Simulation summary

Si atom jump along Si(0)–Si(2+)–O (entry 23, d(Si–Si) = 2.35 Å, θ(Si–O–Si) = 139°) in Si(001)/SiO2 interface model A by r2SCAN (CP2K, on a learned potential's structure, mesh: 2) → E_form vs. the atom in crystalline Si 4.85 eV
reaction of (H3C)3Si-OCH3 with one HF molecule by CCSD(T) (Psi4, basis: def2-TZVPD) → reaction energy ΔE -0.394 eV
O–Si⁴⁺–O migration pathway for Ge around site 79 of amorphous SiO2 sample A (Si–O–Si angles of 137° and 138°) by HSE06 hybrid DFT → energy difference for the hop (final minus initial) 0.000 eV, migration energy barrier 1.35 eV
B in a void on the film side of the a-Ti0.50(Si,Ge)0.50/Si0.5Ge0.5 interface (sample 3, site 3, coordinated by 3 Ti, 3 Ge and 1 Si) by r2SCAN meta-GGA → volume increase due to the dopant 5.99 Å³, residual energy E_res after removing the dopant -0.00081 eV, unrecovered volume change after removing the dopant (magnitude) 0.75 Å³
second configuration of the Rh Σ19(331) GB with interstitial H at site 2 and O substituted at the compressed site, in a 3-fold supercell by PET-MAD (a learned potential, grain ang: 18, relaxed ang: 12) → ΔE_seg per defect -0.0400 eV, grain boundary energy 1.34 J/m2, excess volume 0.653 Å
boron migrating across the O–Si(IV)–O unit around site 34 at a thick, rough interface between Si(001) and SiO2 (model C, total charge +1, 150° and 149° Si–O–Si bridges) by r2SCAN (VASP, relaxed, arrangements: 6, force limit: 0.015) → energy difference for the hop (final minus initial) -1.64 eV
phosphorus moving along the Si(I)–O–Si(II) linkage with a bond angle of 146° at a rough interface between (001) silicon and SiO2 (across 19) by HSE06 (VASP, on relaxed structures, arrangements: 3, force limit: 0.15) → migration energy barrier 0.56 eV
amorphous Co0.50Si0.50 contact on Si (sample 1) with B at void site 1 of the film, next to 1 Co and 3 Si atoms by a tunnelling model on HSE06 with spin–orbit coupling → log10(contact resistivity in ohm-cm²) -9.05
atomic oxygen on the Nb(110) surface following a 30 L O2 exposure at 400 K by kinetic Monte Carlo on BEEF-vdW (VASP) → surface coverage of O atoms 0.99 ML
oxygen on a monolayer of Pt on Ag on Au(111) by the mean of r2SCAN and BEEF-vdW → adsorption energy E_ads of O at 1/4 monolayer -1.55 eV, differential O adsorption energy from 1/4 to 1/2 ML -0.87 eV, differential Ead of O (θ from 1/2 to 1 ML) 0.57 eV, ΔΦ at 1/4 ML -0.16 eV, vertical vibrational frequency of oxygen at a coverage of 1/4 monolayer 363 cm^-1, energy to exchange the top two layers with adsorbed oxygen 0.42 eV/atom
a Σ17(530) grain boundary in Mo with S in hole 1 and C in hole 3 by r2SCAN meta-GGA → excess volume 0.675 Å, grain boundary specific resistivity 1.314 fΩ m²
Σ27(115) grain boundary in Ir with B at interstitial site 1, substitutional S at the loose site and substitutional Si at the tight site by r2SCAN meta-GGA → ΔE_seg per defect -1.67 eV, grain boundary energy -0.42 J/m2, excess volume 1.24 Å, grain boundary specific resistivity 1.009 fΩ m²
O adsorbed on monolayer Nb on W(110) by PET-MAD (a learned potential) → adsorption energy E_ads of O at 1/4 monolayer -5.45 eV, differential O adsorption energy from 1/4 to 1/2 ML -5.24 eV, differential Ead of O (θ from 1/2 to 1 ML) -4.69 eV, vertical vibrational frequency of oxygen at a coverage of 1/4 monolayer 499 cm^-1
Al_Si at the a-Ti0.50Si0.50/Si contact (sample 7, plane 2, site 3, neighbours: 1 Ti, 4 Si) by r2SCAN (our DFT code, on VASP's structure) → segregation energy relative to the bulk -1.15 eV, ΔSBH for electrons 0.210 eV
S-doped Cu Σ5(210) GB (tight-site substitution, 2× cell) by HSE06 (VASP, on a learned potential's structure, coarse mesh) → ΔE_seg per defect -0.91 eV, grain boundary energy 0.35 J/m2
a (20-21) grain boundary in Ru by LDA (CP2K, unrelaxed, basis: double-ζ polarised, grid ry: 600, mesh ang: 24, reach ang: 12, transmission mesh ang: 130) → grain boundary specific resistivity 0.484 fΩ m²
tin impurity neighbouring 7 Si in a cavity of the amorphous Mo0.33Si0.67 overlayer at its contact with the silicon substrate (site 1 of sample 3) by HSE06 with spin–orbit coupling → segregation energy relative to the bulk 0.15 eV, ΔSBH for electrons -0.118 eV
Ru (10-13) grain boundary with co-segregated C (interstitial position 1) and O (interstitial position 2) by PET-MAD (a learned potential) → ΔE_seg per defect -0.7 eV, excess volume 0.659 Å
oxidative addition of the H3Si–SiH3 bond to Al(SiH3) by CCSD(T) at the basis limit → ΔE‡ for insertion 34.03 kJ/mol, net energy change from reactants to products -125.83 kJ/mol, ΔEST of the inserting species 142.10 kJ/mol
C-doped Ru (11-24) grain boundary (dopant at interstitial position 3, cell enlarged 2-fold) by LDA (SIESTA, on a learned potential's structure, single-ζ) → grain boundary specific resistivity 0.621 fΩ m²
phosphorus dopant replacing silicon at site 8 of atomic plane 4 (coordinated by 4 Si) at the interface between silicon and amorphous Ti0.50Si0.50, wide sample 1 by r2SCAN meta-GGA → volume increase due to the dopant -3.73 Å³, residual energy E_res after removing the dopant 3e-05 eV, unrecovered volume change after removing the dopant (magnitude) 0.063 Å³
Cu Σ11(113) grain boundary with C at interstitial site 1, C substituted at the loose site and S substituted at the tight site in a 3-fold supercell by HSE06 (VASP, on a learned potential's structure, coarse mesh) → ΔE_seg per defect -0.8 eV
O adlayer formed by exposing a monolayer of Pd on Ru(0001) to 1 langmuir of O2 at 700 K by r2SCAN (VASP) → adsorption energy of the last O atoms added -0.91 eV, mean ΔE_ads per adsorbed O atom -0.91 eV
O-doped Ru (10-11) grain boundary (dopant at interstitial position 3, cell enlarged 2-fold) by r2SCAN (our DFT code, on a learned potential's structure, mesh ang: 32) → ΔE_seg per defect -0.27 eV